Simulation summary

[HSE06 hybrid DFT] Sr2PbSnO6(010) surface (P21/c), d_slab = 8.8 Å: computed band gap E_g = 2.23 eV
[r2SCAN meta-GGA] In2SnSe (I-42d), (110) surface, 9.0 Å film: computed band gap E_g = 0.86 eV